DFT results

Crystal	Symmetry	Case	Theory	Remark	Result	experimental value
GeN2Zn2	Pm	-	DFT (r2SCAN)	-	atomic volume 12.3 Å3/atom	-
Cr2Ir3Ni	P-62m	(21-30) face	DFT (r2SCAN)	-	E_surf 2.72 J/m^2	-
Ga7GeNi8	R3	-	DFT (r2SCAN)	-	bulk modulus K 165 GPa	-
CrO7RuSb	P1	-	r²SCAN+U+rVV10	-	computed bandgap energy 0.00 eV	-
Cu3W	Fm-3m	-	DFT (r2SCAN)	-	atomic volume 12.6 Å3/atom	-
N4SiZn4	I-4	-	DFT (r2SCAN)	-	E_form -0.39 eV/atom	-
Ag2GeHfO5	Pbcn	-	DFT (r2SCAN)	-	ρ_calc 7.18 g/cm3; decomposition energy (negative if stable) 93 meV/atom; E_coh 5.20 eV/atom	-
Se2V	Pa-3	-	r²SCAN+rVV10	-	atomic volume 20.1 Å3/atom	-
TiVNO7	Pna21	-	r²SCAN+rVV10	-	computed bandgap energy 2.44 eV	-
Cu3O5Sn	P2_1	-	r²SCAN+rVV10	-	E_form -1.15 eV/atom	-
Li2YbGeS4	I-42m	-	r²SCAN+rVV10	-	elastic shear modulus 26 GPa; Young modulus 66 GPa	-
AlGe2MoN5	Cmc2_1	-	DFT (r2SCAN)	-	E_form -0.59 eV/atom	-
L12 MnNi3	-	-	DFT (r2SCAN)	-	net magnetization 1.39 μB per atom	saturation moment per atom 1.02 μB (Cu3Au type (L1_2))
LaO5TiY	P2_1/c	-	DFT (r2SCAN)	-	ρ_calc 5.66 g/cm3; decomposition energy (negative if stable) 61 meV/atom; E_coh 7.02 eV/atom	-
CoN3Sr4	P-6m2	-	DFT (r2SCAN)	-	computed bandgap energy 0.00 eV	-
SrMn2Co2Al2Sn2	P4mm	-	DFT (r2SCAN)	-	computed bandgap energy 0.00 eV	-
Ca3GaLaSb4	Pmn2_1	-	DFT (r2SCAN)	-	computed bandgap energy 0.00 eV	-
Gd2O9W2	P2_1/c	-	DFT (r2SCAN)	-	elastic shear modulus 59 GPa; Young modulus 153 GPa	-
Fe2Ga4Li	I4/mmm	-	DFT (r2SCAN)	-	ρ_calc 6.60 g/cm3; decomposition energy (negative if stable) 67 meV/atom; E_coh 3.31 eV/atom; density of states at the Fermi level 0.30 per eV per atom	-
F2O2Te	I4_1md	-	DFT (r2SCAN)	-	elastic shear modulus 33 GPa; Young modulus 88 GPa	-
MgN5Nb2Sc	P2/m	-	DFT (r2SCAN)	-	net magnetization 0.00 μB per atom	-
Ge3Mn4Ru2Ti3	I4/mmm	-	DFT (r2SCAN)	-	bulk modulus K 132 GPa	-
As2Te3	R3c	-	r²SCAN+D4	-	E_form 0.06 eV/atom	As2Te3 (monoclinic, C2/m): formation enthalpy -37.7 kJ/mol (298.15 K)
CuFeGe	Pbcm	-	DFT (r2SCAN)	-	E(lowest collinear) − E(spin spiral) 0.0 meV per magnetic atom; turn angle per unit length of the magnetic spiral 0 ° per nm; angle away from parallel or antiparallel alignment for the spiral's nearest rotating spins 0.00 °; fraction of the spin-twist energy cost canceled by competing exchange interactions 0.00 %	-
As2Cr2Cu	Immm	-	r²SCAN+rVV10	the magnetic order is undecided	highest magnetic moment on any atom 2.97 Bohr magnetons; saturation magnetization 0.00 T; absolute value of the spin polarization at EF 0.00 %; E(lowest non-FM order) − E(FM) -68 meV per magnetic atom	-
Cu5F21Li3Na3	P321	-	r²SCAN+U	-	ρ_calc 3.34 g/cm3; decomposition energy (negative if stable) 20 meV/atom	-
CrNa3O4	Pmn2_1	-	r²SCAN+U	-	atomic volume 14.6 Å3/atom	-
HfN3NiY	Cmcm	-	DFT (r2SCAN)	-	ρ_calc 8.74 g/cm3; E_coh 6.28 eV/atom; density of states at the Fermi level 0.066 per eV per atom	-
As4Br9In3	R3m	-	hybrid DFT (HSE06)	-	computed Eg^dir 1.69 eV; computed Eg^SOC 1.70 eV	-
YRhTiO5	P21/c	-	DFT (r2SCAN)	-	atomic volume 11.0 Å3/atom	-
AsCu3	P-3m1	no spin	r²SCAN+rVV10	-	E_form 0.06 eV/atom	AsCu3 (phase not stated): formation enthalpy -2.8 kcal/mol (298 K)
CrCsFeLiO9V2	P2_1/m	-	DFT (r2SCAN)	-	atomic volume 14.7 Å3/atom	-